{"compound": "Lu1 O8 V2 Y1", "space_group": "I-4", "method": "DFT-r2SCAN", "lowest Γ-point phonon frequency excluding acoustic modes (imaginary reported as negative) [1/cm]": 128.5}